Computed values

* CsCl-type RhAl(110) under a thin melt-quenched SiO2 layer deposited with about 4 extra O atoms per nm², layer of 43 atoms per nm², mean of 2 samples, 100 Å² surface cell: r²SCAN (remark: a learned potential made the layer) mean Al-O bond length at the interface with the substrate, added-atom bonds only 1.82 angstrom, mean Rh-O bond length at the interface with the substrate, added-atom bonds only 2.29 angstrom